*H2O + *F → *HF + *OH on Rh(111) | optB88-vdW//rev-vdW-DF2 (remark: the same calculation in rev-vdW-DF2 missed its lab check; a lower minimum lies just before the saddle) | activation barrier from reactants adsorbed at infinite separation: 0.21 eV
*IrCl(CO)3 + *B → *Ir(CO)3 + *BCl on Ir(111) | optB88-vdW//rev-vdW-DF2 (remark: the same calculation in rev-vdW-DF2 missed its lab check) | activation barrier from reactants adsorbed at infinite separation: 0.58 eV
*MoO2F2 + *Al → *MoO2F + *AlF on Mo(110) | optB88-vdW//rev-vdW-DF2 (remark: the same calculation in rev-vdW-DF2 missed its lab check) | activation barrier from reactants adsorbed at infinite separation: 0.12 eV
TaF5* + SiI3* → TaF4* + SiFI3* step on the (10-12) surface of TaSi2 with Si termination | RPBE//rev-vdW-DF2 (remark: further bonds break past the saddle) | activation barrier from reactants adsorbed at infinite separation: 0.89 eV
Ru(CH2CHCHCH2)* + O* -> Ru* + CH2CHCHCH2O* on ruthenium(0001) | r²SCAN+rVV10//rev-vdW-DF2 (remark: the same calculation in rev-vdW-DF2 missed its lab check) | activation barrier from reactants adsorbed at infinite separation: 2.38 eV
*C2H5 + *O → *CH3CH + *OH on Ni(111) | r²SCAN+rVV10//rev-vdW-DF2 (remark: the same calculation in rev-vdW-DF2 missed its lab check) | activation barrier from reactants adsorbed at infinite separation: 1.16 eV
the reaction Si2H6* + Cl* → SiH3SiH2* + HCl* on Si-terminated NiSi2(111) | rev-vdW-DF2 (remark: this method missed its lab check) | activation barrier from reactants adsorbed at infinite separation: 1.39 eV
the reaction CH3N(C)CH3* + O* → CH3N(C)CH2* + OH* on W(110) | r²SCAN+rVV10//rev-vdW-DF2 (remark: the same calculation in rev-vdW-DF2 missed its lab check) | activation barrier from reactants adsorbed at infinite separation: 1.46 eV
reaction TiNBr* + H* → TiN* + HBr* on N/Ti-terminated TiN(100) | r²SCAN+rVV10//rev-vdW-DF2 (remark: the same calculation in rev-vdW-DF2 missed its lab check; freeing the products takes more than this barrier; only an estimate, as no saddle converged; a reactant or product has no intact minimum) | activation barrier from reactants adsorbed at infinite separation: 2.48 eV
the reaction NiCl2* + Si* → NiCl* + SiCl* on Ni/Si-terminated NiSi(111) | rev-vdW-DF2 (remark: this method missed its lab check) | activation barrier from reactants adsorbed at infinite separation: 0.55 eV
*CHCCHC + *O → *CCHCC + *OH on Co(0001) | RPBE//rev-vdW-DF2 | activation barrier from reactants adsorbed at infinite separation: 1.59 eV
Al(N(CH3)2)2* + TiCl4* → Al(N(CH3)2)2Cl* + TiCl3* on the Al-terminated γ-TiAl(110) surface | rev-vdW-DF2 (remark: this method missed its lab check; the program warned about an electronic state; close to its periodic image, so may depend on the cell's size; a lower minimum lies just before the saddle) | activation barrier from reactants adsorbed at infinite separation: 0.44 eV
Sc(CH3CH(CH2)CH3)Br2(ad) + H(ad) → ScBr2(ad) + CH3CH(CH3)CH3(ad) (Al3Sc(111) slab, Al/Sc termination) | RPBE//rev-vdW-DF2 (remark: the saddle is only one stage's, and another may be higher; DFT didn't follow the whole path) | activation barrier from reactants adsorbed at infinite separation: 0.64 eV
Al(CH3)3* + TaI5* → Al(CH3)3I* + TaI4* step on the (110) surface of Al3Ta with Al termination | RPBE//rev-vdW-DF2 (remark: only an estimate, as no saddle converged; further bonds break past the saddle) | activation barrier from reactants adsorbed at infinite separation: 0.80 eV
Rh(CH3CH(CH2)CH3)Cl2(ad) + H(ad) → RhCl2(ad) + CH3CH(CH3)CH3(ad) (RhAl(110) slab, Al/Rh termination) | r²SCAN+rVV10//rev-vdW-DF2 (remark: the same calculation in rev-vdW-DF2 missed its lab check) | activation barrier from reactants adsorbed at infinite separation: 0.77 eV
formation of CH3CH(CH3)CH3* and TiF3* from Ti(CH3CH(CH2)CH3)F3* and H* on the Al termination of Al3Ti(110) | RPBE//rev-vdW-DF2 | activation barrier from reactants adsorbed at infinite separation: 0.44 eV
surface reaction Co(TMEDA)Cl2(ads) + AlI3(ads) → Co(TMEDA)Cl(ads) + AlClI3(ads) on CoAl(110) with Al/Co termination, tmeda: tetramethylethylenediamine | optB88-vdW//rev-vdW-DF2 (remark: the same calculation in rev-vdW-DF2 missed its lab check; an adsorbate has partly split; only an estimate, as no saddle converged; further bonds break past the saddle) | activation barrier from reactants adsorbed at infinite separation: 0.13 eV
hydrogenation of the surface acac ligand to Hacac* by N2H4*, leaving NH2NH*, on Cu(111), Hacac: acetylacetone (enol), acac: acetylacetonate | rev-vdW-DF2 (remark: this method missed its lab check; a lower minimum lies just before the saddle) | activation barrier from reactants adsorbed at infinite separation: 0.35 eV
*Mo(NH)Br + *H → *Mo(NH) + *HBr over Mo/N-terminated β-phase Mo2N(001) | optB88-vdW//rev-vdW-DF2 (remark: the same calculation in rev-vdW-DF2 missed its lab check; probably too high; only an estimate, as no saddle converged; the top lies below the separated reactants or products) | activation barrier from reactants adsorbed at infinite separation: 2.78 eV
reaction MoH2Cp2* + H* → MoH2(Cp)* + CpH* on Si-terminated Mo3Si(110) | rev-vdW-DF2 (remark: this method missed its lab check; the saddle is only one stage's, and another may be higher; DFT didn't follow the whole path) | activation barrier from reactants adsorbed at infinite separation: 0.65 eV
the reaction SiCl* + H* → HCl* + Si* on Si-terminated C49-TiSi2(021) (axes a < c < b) | rev-vdW-DF2 (remark: this method missed its lab check) | activation barrier from reactants adsorbed at infinite separation: 1.76 eV
reaction AlH(CH3)2F* + IrF5* → Al(CH3)2F* + IrHF5* on the Al/Ir-terminated IrAl(110) surface | RPBE//rev-vdW-DF2 (remark: a bond is so stretched that an adsorbate may be little more than its pieces; only an estimate, as no saddle converged) | activation barrier from reactants adsorbed at infinite separation: 0.90 eV
reaction W(N(CH3)2)2* + H* → W(N(CH3)2)* + HN(CH3)2* on Si-terminated tetragonal WSi2(112) | r²SCAN+rVV10//rev-vdW-DF2 (remark: the same calculation in rev-vdW-DF2 missed its lab check; only an estimate, as no saddle converged) | activation barrier from reactants adsorbed at infinite separation: 1.65 eV
SiN(CH3)2* + H* → HN(CH3)2* + Si* on CoSi (100), mixed Co–Si terminated surface | rev-vdW-DF2 (remark: this method missed its lab check; the saddle is only one stage's, and another may be higher; DFT didn't follow the whole path) | activation barrier from reactants adsorbed at infinite separation: 0.75 eV